Computed values

According to r²SCAN, SrLaGaZrO6 (Pc) has a volume per atom of 12.8 Å³ per atom.